Simulation summary

With OFR2, we obtain for neutral antisite Ru on the La sublattice in La₂Ru₃Ni in R3̄m (24 atoms/cell) an electronic DOS in a window of about ±0.4 eV centered on the Fermi energy of 1.111 states/eV per atom.
With DFT (PBEsol), we obtain for CdIn4Sn4 in Cm an electronic DOS in a window of about ±0.4 eV centered on the Fermi energy of 0.479 states/eV per atom.